DFT results

Within DD-PBE0, N substituting for O at the (100) twin boundary in monoclinic HfO2 (charge -1, one solute atom per 1.10 nm²) (remark: not checked against measurements; no finite-size charge correction) is found to have a ΔE_seg for the lowest-energy segregation site, bulk HfO₂ substitutional reference (negative = attractive) of -0.05 eV.